Compound  Space group  Case  Method  Remark  Result
bilayer of GaSe-type GaInTe2 (Te-Ga-In-Te from the bottom) in AbbA BaaB stacking  -  sites lettered from the bottom, anions in capitals  rev-vdW-DF2  not checked against measurements  valence band maximum relative to the vacuum above -5.277 eV; conduction band minimum relative to the vacuum above -4.499 eV
theta-alumina  -  defect pair of Al-site Mg and an O vacancy (MgAl–VO), charge 0, spin 1/2, on the O site with 3 Al at a mean 1.83 Å and the Al site with 6 O at a mean 1.93 Å, about C1 symmetry  r²SCAN on HSE06 geometries  this charge is never the stable one  net spin on all the Al atoms 0.59 electrons; net spin on all the Mg atoms 0.11 electrons; net spin on all the O atoms 0.30 electrons
surface reaction HfBr* + H* → Hf* + HBr* at the Si-terminated HfSi(210) facet (axis convention b < c < a)  -  -  rev-vdW-DF2  this method missed its lab check; no saddle, and the path may rise further  energy of the proposed path's top above the separately adsorbed reactants 2.65 eV
amorphous gallium-zinc oxide (1:2 Ga:Zn)  -  Ga atom (bonded to 4 O; 3.64 Å from the defect) at interstitial H (charge -1; as H on metal; nearest metals Zn at 1.6 Å, Zn at 2.0 Å, Zn at 2.7 Å, Zn at 2.9 Å and Zn at 3.0 Å)  HSE06 on r²SCAN geometries  such values missed their lab check; a learned potential made the glass; usually not the lowest form at this charge; includes a lasting rearrangement of the glass  quadrupole coupling C_Q of ⁷¹Ga 13.7 MHz
amorphous InGaZnO4 (cooled at 3 K/ps)  -  O atom (of those within 4 Å) whose 1s level changes most at an O vacancy (charge 0)  LAK with a full core hole on r²SCAN geometries  such values missed their lab check; a learned potential made the glass; some sites may ionize in a larger cell; some sites include a lasting rearrangement of the glass  scatter (1σ) of the shift of the centroid of the O K-edge absorption (over 31 sites) 0.21 eV; shift of the centroid of the O K-edge absorption (relative to the same atom without the defect, mean over the 5 sites where it's bonded to 1 In and 2 Ga) 0.09 eV; shift of the centroid of the O K-edge absorption (relative to the same atom without the defect, mean over the 6 sites where it's bonded to 1 In, 1 Ga and 1 Zn) -0.07 eV
amorphous indium-gallium oxide (1:5 In:Ga)  -  O atom (neighbours Ga at 1.85 Å (which has 4 O), Ga at 1.90 Å (5 O), In at 2.10 Å (6 O); 2.37 Å from the defect) at an O vacancy (charge +2; the missing O was bonded to 1 In and 2 Ga; nearest metals In at 2.3 Å, Ga at 2.5 Å, Ga at 2.9 Å, Ga at 3.1 Å and Ga at 3.3 Å), 1 eV broadening, energy scale calibrated to ZnO's measured peak  r²SCAN with half a core hole  not checked against measurements; a learned potential made the glass; includes a lasting rearrangement of the glass  peak cross-section of the O K-edge absorption (1st of 5 peaks) 0.72 Mb; peak cross-section of the O K-edge absorption (2nd of 5 peaks) 0.76 Mb; peak cross-section of the O K-edge absorption (3rd of 5 peaks) 1.01 Mb; peak cross-section of the O K-edge absorption (4th of 5 peaks) 0.82 Mb; peak cross-section of the O K-edge absorption (5th of 5 peaks) 0.73 Mb
zinc- and hafnium-codoped wurtzite Al0.67Sc0.33N, with 2.08% and 2.08% of cation sites occupied, respectively  -  stress-free, one quasi-random Al30Sc16HfZnN48 cell, lowest unconstrained path found for polarization reversal in 48 formula units  HSE06 on r²SCAN+rVV10 geometries  -  calculated band gap (at the transition state) 2.8 eV
silicon  -  defect pair of a substitutional C impurity and the Fe interstitial (C_Si–Fe_i), net spin 3 μB at charge +1 and 2 μB at charge 0, in a metastable form at charge +1  hybrid DFT (HSE06)  the pair isn't bound at some charges; from an extrapolated curve; such barriers missed their lab check, and real ones can be far lower  classical capture barrier from the configuration-coordinate curves (hole capture at charge 0) 0.98 eV
isolated calcium adatom on an unsupported 2H-WS2 monolayer  -  -  r²SCAN+rVV10 + spin-orbit coupling  such values missed their lab check  transition level above valence band (+2/+1) 0.20 eV; transition level below conduction band (+2/+1) 1.51 eV; transition level relative to the vacuum level (+2/+1) -5.52 eV
α-cristobalite SiO2(101) with 4.9 single silanols per nm²  -  reaction O-SiH2(NEt2)* + NH3 → O-SiH(NH2)(NEt2)* + H2 (co-reactant's ligand exchange; following O-H* + SiH2(NEt2)2 → O-SiH2(NEt2)* + HNEt2; the grafted Si is bonded to one O of the surface), 1.63 nm² cell  r²SCAN+rVV10  this method missed its lab check on barriers; a higher saddle may lie on the way  activation barrier (from the adsorbed state) 1.36 eV; transition-state energy (relative to the separated reactants) 0.66 eV; reverse barrier (from the adsorbed products) 1.41 eV
shorted capacitor with O-ended RuO2(100) electrodes on both sides of monoclinic (P21/c) ZrO2 (001)  -  8 cation planes thick, clamped to the polar phase's lattice, twofold axis a along the polar phase's long axis, rutile RuO2 strained to fit the film, abrupt single-domain model, at the narrower of its two interfaces  r²SCAN+rVV10  not checked against measurements; an electrode reconstructed; the film reconstructed here  areal density of contacts from the film's Zr to the electrode's Ru 13.8 per nm²; shortest length of contacts from the film's Zr to the electrode's Ru 2.79 Å; mean length of contacts from the film's Zr to the electrode's Ru 3.34 Å
cobalt disilicide  Fm-3m  Pt diffusion via vacancies, starting from Pt on Si's site and a vacancy of Si, whose lowest pair has Pt moved to Co's site  optB86b-vdW on r²SCAN geometries  not checked against measurements; a structure wasn't relaxed in its final electronic state; the host rearranges differently round the pair and the lone vacancy  solute-vacancy binding energy (positive if they attract) 0.78 eV
A-type lanthanum oxide  -  La-site Co (CoLa), net spin 3 μB at charge -1 and 2 μB at charge -2, in a metastable form at charge -2  HISS  it has rearranged away from the named sites; the host also self-traps holes; such values missed their lab check  vertical emission energy if radiative (hole capture at charge -2) 3.10 eV
the aqueous cleavage of the Si-O bond of Si(OSiH3)(OH)2-OSiH3 (a cluster model of SiO2) by HF2⁻  -  2 further explicit waters, etchant at 1 mol/L, associative path  LC-ωPBE-D3(BJ)/SMD//B3LYP-D4  this method missed its lab check  Gibbs energy barrier at 25 °C (largest rise from the reactants or any minimum reached first) 51.6 kJ/mol; log10 of the Eyring rate per bond in s⁻¹ (25 °C, 1 mol/L of etchant) 3.8
rutile TiO2 with 4 Mg for Ti and 8 Sb for Ti in 12 formula units  -  lowest arrangement found, stress-free, space group P42/mnm, the ideal rutile cell's axes a ≤ b  DFT (LDA)  the same calculation in r2SCAN+rVV10 missed its lab check; undoped rutile TiO2 comes out much too soft  soft-mode frequency along a 257 cm-1; soft-mode frequency along b 257 cm-1; soft-mode frequency along c 490 cm-1; soft-mode share of the ionic permittivity along a 0.24; soft-mode share of the ionic permittivity along b 0.24; soft-mode share of the ionic permittivity along c 0.93
monoclinic zirconia  P2_1/c  defect pair of O-site Cl and O-site F (ClO–FO), charge -1, spin 1/2, on the O site with 3 Zr at a mean 2.09 Å and the O site with 3 Zr at a mean 2.09 Å, about C1 symmetry, nucleus: Zr with 6 O at 2.09 to 2.37 Å and 1 Cl at 2.49 Å, with the most spin  hybrid DFT (HSE06)  hardly checked against measurements for such a metal; this charge is never the stable one; much of the isotropic part may be the PAW potential's error; the isotropic part is numerically unsure by about 3 MHz; the orbital term is left out, and may be large; the isotropic part lacks core polarization  isotropic ⁹¹Zr hyperfine coupling a 52.4 MHz
Ti3SiC2  P63/mmc  added Nb atom, having taken the site of one Ti, which it pushed off  DFT (r2SCAN)  -  Bader charge of Nb 1.41 e; magnetic moment of Nb 0.02 μB; relaxation volume 16.5 Å³; shortest Nb-C distance 2.15 Å; shortest Nb-Si distance 2.71 Å
Ge(100)-(2×1):H with one H per dimer atom  -  etch step (*Ge)GeCl3 → *GeCl + GeCl2(g) (GeCl2 leaving; once the site has reacted with 2 HCl), 1.28 nm² cell  r²SCAN+rVV10  this method missed its lab check on barriers  activation barrier 0.83 eV; overall barrier (largest rise from any state to a later one, desorption included) 1.16 eV
O vacancy with added 2 H near the interface of Hf0.5Zr0.5O2/SiO2 on Si(001)  -  0.1 Å into the amorphous Hf0.5Zr0.5O2 from interface 2, the first interface of SiO2 with Hf0.5Zr0.5O2  HISS  one site in one model; includes a wider rearrangement of the stack; the same calculation in HSE06 missed its lab check  transition level above valence band of Si (+2/0) 0.40 eV
HZO  Pc  defect pair of Hf-site W and the H interstitial (W_Hf–H_i), net spin 0 μB at charge +3 and 1 μB at charge +2  HISS  the pair isn't bound at some charges; from an extrapolated curve; such barriers missed their lab check, and real ones can be far lower  classical capture barrier from the configuration-coordinate curves (electron capture at charge +3) 1.28 eV
free-standing β-Ga2O3 (100) slab (C2/m phase) with 6 cation layers  -  indexed on a 12.2 × 3.0 × 5.8 Å cell, 2×1 cell, with 5 H2O taken up on each face per 35 Å² cell  one-shot HSE06 on r²SCAN+rVV10 orbitals and geometries  not checked against measurements  energy relative to the bulk β (C2/m) phase and free H2O at 0 K -129.8 meV per cation
Ga-for-As substitution near the interface of pseudomorphic Al0.25Ga0.75As on GaAs(001)  -  0.9 Å into the GaAs from interface 1, at a site bonded to 4 Ga  hybrid DFT (HSE06)  one site in one model  net spin moment (charge state +2) 0.00 μB; length of the Ga atom's shortest bond, to Ga (charge state +2) 2.436 Å; intrinsic atomic orbital (IAO) charge of the Ga atom (charge state +2) 0.09 e
indium interstitial close to the amorphous HfO2/amorphous In3GaZn2O8 interface  -  0.7 Å into the amorphous In3GaZn2O8 from interface 1, bonded to 5 O at charge +3, bonded to 1 Hf + 3 O + 1 Zn at charge +1  DFT (r2SCAN)  one site in one model; the same calculation in HSE06 missed its lab check  effective correlation energy U (charge +2) -0.85 eV
vanadium disilicide  P6_222  C40 structure, in tension along [0001], other stresses relaxed  DFT (r2SCAN)  run without spin, though a magnetic state lies lower at the highest stress  transverse strain (perpendicular to the load and to [2-1-10], at 1% tensile strain) -0.2 %; transverse strain (perpendicular to the load and to [2-1-10], at 2.5% tensile strain) -0.4 %; transverse strain (perpendicular to the load and to [2-1-10], at 5% tensile strain) -0.8 %; transverse strain (perpendicular to the load and to [2-1-10], at 7.5% tensile strain) -1.1 %; transverse strain (perpendicular to the load and to [2-1-10], at 10% tensile strain) -1.4 %; transverse strain (perpendicular to the load and to [2-1-10], at 12.5% tensile strain) -1.7 %
Mo(110) (clean)  -  band of the skeletal bend at CH bonded to two C and two Mo (the lower in wavenumber of 2 such; 2 modes per cell) at the reacting site before the step C5H5* + H* → CpH (earlier: CpH dissociates at a bond to H), 1.1 nm² cell  DFT-PBEsol  such values missed their lab check in r2SCAN+rVV10  harmonic wavenumber (intensity-weighted mean) 552 cm-1
4H-silicon carbide  P6_3mc  defect pair of a Si-on-C antisite and Si-site Ti (SiC–TiSi), 4H polytype, charge +1, spin 1/2, on the quasi-cubic site of C and the quasi-cubic site of Si, about C3v symmetry, nucleus: Ti with 4 C at 1.97 to 2.16 Å and 4 Si at 2.49 to 2.57 Å, part of the defect, 2.49 Å from the atom with the most spin  r²SCAN on HSE06 geometries  transition-metal guests' couplings missed their lab check; the orbital term is left out, and may be large; in a test radical the isotropic part was over 25% off the all-electron value  axial ⁴⁷Ti hyperfine coupling b (A∥ = a + 2b) -6.04 MHz
C interstitial near the interface of SiO2 on both c-plane faces of 4H-SiC (model no. 3)  -  4.9 Å into the amorphous SiO2 from interface 1, the Si face, (0001), of 4H-SiC against SiO2, bonded to 1 O + 1 Si at charge +2, bonded to 1 O + 2 Si at charge -1  hybrid DFT (HSE06)  one site in one model; the defect moves or rebonds away from this site; its depth differs with its charge  net spin moment (charge state +2) 0.00 μB; length of the C atom's shortest bond, to O (charge state +2) 1.109 Å; intrinsic atomic orbital (IAO) charge of the C atom (charge state +2) 0.28 e
H2 on the TMM-covered Ru(10-15) surface (3.0 TMM nm⁻²)  -  1.35 nm² cell, tmm: trimethylenemethane  r²SCAN+rVV10//rev-vdW-DF2  the same calculation in rev-vdW-DF2 missed its lab check on clean surfaces; it may split as it lands; the search may have missed a lower arrangement of the layer  change in adsorption energy from the clean surface (positive if weaker) 0.33 eV
wurtzite AlN  P63mc  B on Al's site next to Mg on Al's site, charge 0, Cs symmetry  HSE06 at r²SCAN's lattice  -  bond length B-N (the shortest at the defect) 1.468 Å
organosilicate glass (SiCOH) with 25% of its bridges as Si-CH2-Si (Si32C16O48H32 model)  -  reaction Si-O + CH3OH → Si-OCH3 + H-O of one molecule with one Si-O bond, at one 1.63 Å bond picked for a low transition state, with the attacked Si bonded to 4 O, and the leaving O to 2 Si at an angle of 134° to the bond  r²SCAN on r²SCAN+rVV10 geometries  not checked against measurements; the glass is a bond-switching model  energy of the molecule beside the bond before it reacts (relative to the free gas and the empty glass) -0.25 eV
AlCl2I on aluminum-terminated D0₂₃-structured ZrAl3(110)  -  -  detailed balance with unit sticking on optB88-vdW//rev-vdW-DF2  the same calculation in rev-vdW-DF2 missed its lab check on binding energies  log10 of the desorption rate constant in s⁻¹ (200 °C) -6.7; log10 of the desorption rate constant in s⁻¹ (300 °C) -2.6; log10 of the desorption rate constant in s⁻¹ (400 °C) 0.3
amorphous In_5Ta_1O_x  -  -  DFT (r2SCAN)  a learned potential made the glass; not checked against measurements  share of O atoms with coordination number 2 6 %; share of O atoms with coordination number 3 48 %; share of O atoms with coordination number 4 46 %; share of O atoms with coordination number 5 0 %